At the GGA-PBE level, a (001) film of Ni2GeSi (about 12 Å thick (on the ordered crystal's own axes), with Ti for the outermost Ge) shows a density of states within about 0.2 eV of the Fermi level of 0.678 states/eV per atom.
At the r²SCAN level, the (001) surface of C49 titanium disilicide in Cmcm, No. 63 (thickness t = 7.1 Å) shows a density of states within about 0.2 eV of the Fermi level of 0.419 states/eV per atom.
According to GGA-PBE, the (010) surface of orthorhombic NbTi₂N₃ in Immm, No. 71 (thickness t = 8.6 Å) has a density of states within about 0.2 eV of the Fermi level of 0.530 states/eV per atom.
At the RPBE level, the (0001) surface of hexagonal Ru₃Fe in P6₃/mmc, No. 194 (thickness t = 6.2 Å) (remark: doubtful) shows a density of states within about 0.2 eV of the Fermi level of 1.143 states/eV per atom.
At the GGA-PBE level, a thin film exposing the (001) face of PtZr (roughly 8 angstroms thick) shows a density of states within about 0.2 eV of the Fermi level of 0.811 states/eV per atom.
According to r²SCAN, a thin film exposing the (001) face of chromium dioxide (approximately 7 Å thick, with Se on the outermost O sites) has a density of states within about 0.2 eV of the Fermi level of 0.411 states/eV per atom, a spin polarisation near the Fermi level of 68.56 % and a largest spin moment on one atom of 2.788 μB.
At the GGA-PBEsol level, orthorhombic Pt₂GeSi in Pmn2₁, No. 31 shows a density of states within about 0.2 eV of the Fermi level of 0.236 states/eV per atom.
According to DFT-LDA, monoclinic Pt₃S₂Se₄ in C2/m, No. 12 (remark: doubtful) has a density of states within about 0.2 eV of the Fermi level of 0.189 states/eV per atom.
According to GGA-PBE, the (112̄0) surface of trigonal PdCo₂ in P3̄m1, No. 164 (thickness t = 3.9 Å) has a density of states within about 0.2 eV of the Fermi level of 1.208 states/eV per atom, a spin polarisation near the Fermi level of -69.86 % and a largest spin moment on one atom of 1.974 μB.
At the vdW-DF-cx level, B2 RuTi in Pm3̄m, No. 221 shows a density of states within about 0.2 eV of the Fermi level of 0.266 states/eV per atom and a mean Fermi velocity of 6.690 10⁵ m/s.
According to GGA-PBE, rhombohedral ZrMgSb₂ in R3̄m, No. 166 has a density of states within about 0.2 eV of the Fermi level of 0.346 states/eV per atom and a mean Fermi velocity of 5.430 10⁵ m/s.
At the GGA-PBEsol level, the (100) surface of orthorhombic ZrHfN₂ in Pmmn, No. 59 (thickness t = 7.9 Å) shows a density of states within about 0.2 eV of the Fermi level of 0.532 states/eV per atom.